First-principles data

Calculations on Si3H8/(CH3)3CN-covered tetragonal MoSi2(112) (Si-terminated, 2.4 (CH3)3CN/nm²) (in-plane cell area 1.65 nm²) with r²SCAN+rVV10//rev-vdW-DF2 (remark: the same calculation in rev-vdW-DF2 missed its lab check on clean surfaces) yield an adsorption energy (negative if bound) of -0.39 eV.
With optB88-vdW//rev-vdW-DF2, we obtain for Si3H8 adsorbed on Co/Si-terminated CoSi(100) precovered with 3.2 Me-amd per nm² (1.56 nm² cell, Me-amd: N,N'-dimethylacetamidinate) (remark: the same calculation in rev-vdW-DF2 missed its lab check on clean surfaces; it may split as it lands; the layer has a lower arrangement that the search missed) an adsorption energy (negative if bound) of -0.87 eV.